{"compound": "SrNiPdBi2", "space_group": "P21/m", "method": "DFT (r2SCAN)", "interband ε2 (0.5 eV)": 81, "interband ε2 (0.75 eV)": 53, "interband ε2 (1 eV)": 33, "interband ε2 (1.25 eV)": 19, "interband ε2 (1.5 eV)": 13, "interband ε2 (2 eV)": 7.1}
{"compound": "FeCaBa2O6", "space_group": "#225", "method": "r2SCAN+U", "absorption of a small sphere in water (400 to 700 nm) [μm²/μm³]": 10, "absorption of a small sphere in water (700 to 1350 nm) [μm²/μm³]": 2.8}
{"compound": "MgMn2O(PO4)2", "space_group": "Pnma", "method": "r2SCAN+U shifted to the HSE06 gap", "calculated onset above band gap [eV]": 0.52, "onset of direct absorption at 10 per μm [eV]": 3.00, "direct absorption at 589 nm [per μm]": 0.00, "efficiency of an ideal solar cell 0.5 μm thick by direct absorption [%]": 4.4}
{"compound": "InPbRbCl4", "space_group": "#107", "method": "r2SCAN shifted to the HSE06 gap + spin-orbit coupling", "refractive index at long wavelengths": 1.93, "electronic permittivity": 3.73, "refractive index at 589 nm": 2.07, "birefringence at long wavelengths": 0.010, "birefringence at 589 nm": 0.052, "onset of direct absorption at 1 per μm [eV]": 2.48}
{"compound": "Sr3Au2In7", "space_group": "R-3m", "method": "DFT (r2SCAN)", "electrons per atom (filled shells, Au 5d)": 9.7, "band centre from the Fermi level (filled shells, Au 5d) [eV]": -4.79, "electrons per atom (filled shells, In 5s)": 1.2, "band centre from the Fermi level (filled shells, In 5s) [eV]": -5.47, "electrons per atom (filled shells, In 5p)": 2.4, "band centre from the Fermi level (filled shells, In 5p) [eV]": -2.81}
{"compound": "ScFeGe", "space_group": "P-62m", "method": "DFT (r2SCAN)", "remark": "metallic, and in good metals electrons carry most of the heat", "electronic thermal conductivity by Wiedemann Franz at 300 K (PBEsol) [W/(m K)]": 2.0, "bulk over shear modulus": 1.51, "longitudinal sound speed [km/s]": 5.97, "transverse sound speed [km/s]": 3.54, "mean sound speed [km/s]": 3.92, "Debye temperature [K]": 460, "minimum lattice thermal conductivity [W/(m K)]": 1.1}
{"compound": "GaRhY", "space_group": "#62", "method": "DFT (r2SCAN)", "colour CIELAB (L*)": 78, "colour CIELAB (a*)": 1, "colour CIELAB (b*)": 1, "colour CIELAB (C*)": 2}
{"compound": "Rh4LaO8", "space_group": "#166", "method": "DFT (r2SCAN)", "mean interband ε2 from 800 to 2500 nm": 1.6}
{"compound": "Ba2Mg3Al", "space_group": "R-3m", "method": "DFT (r2SCAN)", "electrons per atom (filled shells, Ba 5p)": 6.0, "band centre from the Fermi level (filled shells, Ba 5p) [eV]": -13.98, "electrons per atom (filled shells, Al 3p)": 3.3, "band centre from the Fermi level (filled shells, Al 3p) [eV]": -1.41}
{"compound": "Zn2CuHf", "space_group": "#216", "method": "DFT (r2SCAN)", "nearest neighbours (Cu–Zn) [Å]": 2.69, "nearest neighbours (Hf–Cu) [Å]": 2.69, "nearest neighbours (Hf–Zn) [Å]": 2.69}
{"compound": "Sr2SnO8H8", "space_group": "#14", "method": "DFT (r2SCAN)", "formation energy [eV per atom]": -1.70}
{"compound": "CsHS3", "space_group": "P21", "method": "r2SCAN+rVV10", "energy above hull [meV/atom]": 29, "cohesive energy [eV/atom]": 3.04, "density [g/cm³]": 2.87}
{"compound": "Al3Pd2Ti3", "space_group": "#71", "method": "DFT (r2SCAN)", "resistivity times mean free path along worst axis [×10⁻¹⁶ Ω m²]": 37.0, "spin polarisation of current [%]": 1}
{"compound": "Ti2CaO4", "space_group": "#63", "method": "r2SCAN+U shifted to the HSE06 gap", "refractive index at 589 nm (along a)": 2.28, "refractive index at 589 nm (along b)": 2.26, "refractive index at 589 nm (along c)": 2.24}
{"compound": "NbHfSi", "space_group": "#129", "method": "DFT (r2SCAN)", "states at the Fermi level per eV per atom of its element (Hf 5d)": 0.52, "states at the Fermi level per eV per atom of its element (Nb 4d)": 0.52, "states at the Fermi level per eV per atom of its element (Si 3p)": 0.097}
{"compound": "InRhCa2Sr", "space_group": "#123", "method": "DFT (r2SCAN)", "interband ε2 (0.5 eV)": 41, "interband ε2 (0.75 eV)": 20, "interband ε2 (1 eV)": 15, "interband ε2 (1.25 eV)": 13, "interband ε2 (1.5 eV)": 12, "interband ε2 (2 eV)": 10}